First-principles data

As<sub>2</sub>Se<sub>3</sub> (C2/m), Er replacing As (Er<sub>As</sub>), at the 4i position with 6 Se nearest neighbours at 2.68 Å on average
functional: r2SCAN+rVV10
Bader charge on Er for defect charge state q = 0: 1.83 e